## Fe4Ga (No. 87)
DFT-r2SCAN results
saturation magnetic polarisation Js: 1.99 T
spin polarization P at the Fermi energy: -48 %

## CeIr3Si2 (No. 74)
DFT-r2SCAN results
saturation magnetic polarisation Js: 0.097 T
spin polarization P at the Fermi energy: 66 %

## F6NaScV (No. 102)
r²SCAN+U results
saturation magnetic polarisation Js: 0.30 T

## Ce3K4Se8Th (No. 166)
r²SCAN+rVV10 results
saturation magnetic polarisation Js: 0.090 T
spin polarization P at the Fermi energy: 81 %

## Fe3Rh2Pd (P4/mmm)
DFT-r2SCAN results
saturation magnetic polarisation Js: 1.76 T
spin polarization P at the Fermi energy: -69 %

## La8CoRh3 (R-3m)
DFT-r2SCAN results
saturation magnetic polarisation Js: 0.048 T
spin polarization P at the Fermi energy: 0.0 %

## NiCr2V3(PO4)6 (P1)
r²SCAN+U results
saturation magnetic polarisation Js: 0.028 T

## Cu3MgFe4O12 (Im-3)
r²SCAN+U results
saturation magnetic polarisation Js: 0.54 T
spin polarization P at the Fermi energy: 100 %